First-principles data

crystal; symmetry; case; method; farthest excursion of the struck atom (after a recoil of 27.1 eV) [Å]; farthest excursion of the struck atom (after a recoil of 29.7 eV) [Å]; farthest excursion of the struck atom (after a recoil of 35.7 eV) [Å]; farthest excursion of the struck atom (after a recoil of 42.8 eV) [Å]; farthest excursion of the struck atom (after a recoil of 51.4 eV) [Å]; farthest excursion of the struck atom (after a recoil of 61.6 eV) [Å]
BN; F-43m; recoiling B atom, bonded to 4 N, 184-atom cell at 0 K, kicked along [0.34 0.92 -1], 49° from pointing at a bonded neighbour, on a line that passes 0.6 Å from the B atom 2.5 Å ahead; r2SCAN molecular dynamics; 3.32; 3.43; 3.56; 3.66; 3.74; 3.82